DFT results

According to DFT (r2SCAN), V₃GaC (Cmcm, orthorhombic) has a density of states within about 0.2 eV of the Fermi level of 0.575 states/eV per atom.
At the DFT-PBEsol level, Mo2IrGe2 (P4/mbm) (on the lattice of Ti2IrGe2) shows a density of states within about 0.2 eV of the Fermi level of 0.963 states/eV per atom.
At the SevenNet-l3i5 (machine-learned potential) level, Mn2NiAl2B2 (Cmmm) shows a volume of 9.9 Å³ per atom.
At the vdW-DF-cx level, Cu₂Al₃ (P3̄m1, trigonal) (+1.6% [11̄00] uniaxial strain) shows a density of states within about 0.2 eV of the Fermi level of 0.289 states/eV per atom, an energy relative to the unstrained cell of 1.172 meV/atom and a uniaxial stress, positive in tension of 1.416 GPa.
According to DFT (r2SCAN), uranium nitride chloride (UNCl) (P4/nmm, tetragonal) has a net moment of 0.67 μB per atom.
At the DFT (LDA) level, Ti₄MoCu₃ (P4/mmm, tetragonal) shows a net moment of 0.16 μB per atom.
At the revM06 level, Mn₂GeBr₆ (P3̄1c, trigonal) shows a largest spin moment on one atom of 4.609 μB.
According to SevenNet-0 (machine-learned potential), CoAg (R3̄m, rhombohedral) ((0001) biaxial strain, ε = -0.8%) has a volume of 14.4 Å³ per atom.